Computed values

Mg2ScTi3C2Sn2 (Fmmm, #69) was studied in LDA (remark: doubtful: it includes the strain energy of another functional's geometry), where its energy of mixing from MgSc2CSn and MgTi2CSn in the P4/mmm structure equals 14.25 meV/atom.

Mg2Sc3TiC2Sn2 (Fmmm, #69) was studied in LDA (remark: doubtful: it includes the strain energy of another functional's geometry), where its energy of mixing from MgSc2CSn and MgTi2CSn in the P4/mmm structure equals 9.091 meV/atom.